Hf2PtNiGe2 [R3m] by SevenNet-0 (machine-learned potential) => minimum optical phonon frequency ω_min at the Γ point (imaginary modes negative) 53.65 cm⁻¹
CdZrN2 [R-3m], neutral Cd vacancy, 28-atom cell by DFT (PBEsol) => mean outward relaxation of the nearest neighbours around the defect 0.068 Å, max. displacement of host atoms 0.088 Å
HfSTe [P3m1], sheet, 3 layers thick by PBE+D3(BJ) => electronic DOS in a window of about ±0.2 eV centered on the Fermi energy 0.221 states/eV per atom
ordered TiSi0.5Ge0.5 [C2/m], (010) face, 3.7 Å thick layer by DFT (PBE) => mean nearest-neighbour (NN) spacing 2.625 Å, film thickness t from the outermost nuclear positions 2.372 Å, shortest nearest-neighbor distance 2.541 Å